DFT results

CeK₃Sc₃Se₈ (R-3m) / HSE06 / theoretical electronic band gap: 1.90 eV
Ba₂MoO₆Y (P2₁/c) / HSE06 / theoretical electronic band gap: 1.08 eV
AcAl₃EuO₇ (P2₁) / HSE06 / theoretical electronic band gap: 1.95 eV
BaPdGe3 (Cmcm) / r²SCAN / theoretical electronic band gap: 0.00 eV
Ga₂NbTi (Amm2) / r²SCAN / theoretical electronic band gap: 0.00 eV
Ca₂Cu₂In (C2/c) / r²SCAN / theoretical electronic band gap: 0.00 eV
AlS (P63/mmc) / HSE06 / theoretical electronic band gap: 2.14 eV
BGaH₅NO₉P₂ (P2₁/c) / HSE06 / theoretical electronic band gap: 6.93 eV